VCu3O6 (Cmc21)
functional: LDA
mean density of states in a window of roughly ±0.4 eV centred on E$_{F}$: 0.522 states/eV per atom
largest local magnetic moment (spin contribution): 0.000 Bohr magnetons

WLa$_{2}$O$_{6}$ (P2$_{1}$/c, no. 14), N atom occupying an O lattice site (site 2 of 3), 1 in 24
functional: r2SCAN
total magnetic moment per cell: 1 Bohr magnetons
largest local magnetic moment (spin contribution): 0.702 Bohr magnetons

MnCr$_{5}$Ta$_{6}$ (Immm, no. 71), (001) surface, 19.4 Å film
functional: PBEsol
γ$_{surf}$: 3.1 J/m²

ε-CoSi, Fe atom occupying a Si lattice site, 1 in 16
functional: MACE-MPA-0 (machine-learned potential)
substitutional energy: 1.4 eV